Formula  Space group  Functional  Calculated band gap [eV]
CsZr3N4  R-3m  r²SCAN  0.00